DFT results

Crystal	Space group	System	Method	Computed bandgap energy [eV]
GaHO2	-	sheet, on the lattice of AuHO2	PW91	1.99
Mg4ZnCdO6	Pm	+1% biaxial strain in the (001) plane, other dimensions held	PBE+D3(BJ)	2.40
InBeN	P21/c, monoclinic	in the LiBeN lattice	PBE+D4	0.00
Ca6As3Br2Cl	P31m, trigonal	-	PBE0@PBE	3.10